[optB86b-vdW] two parallel MoSi2N4 layers sliding from AbBcBbA BcCaCcB to AbBcBbA CaAbAaC registry, under a vertical pressure of 4 GPa, sites lettered from the bottom, anions in capitals (remark: the same calculation in r2SCAN+rVV10 missed its lab check): shear domain-wall width w from the Frenkel-Kontorova (FK) model = 4.92 nm
[r2SCAN+rVV10] bilayer of BiTeCl (Te-Bi-Cl from the bottom) on BiTeCl (Cl-Bi-Te from the bottom) sliding from AcB CaB to AcB AbC stacking, sites lettered from the bottom, anions in capitals (remark: this method missed its lab check): shear domain-wall width w from the Frenkel-Kontorova (FK) model = 2.92 nm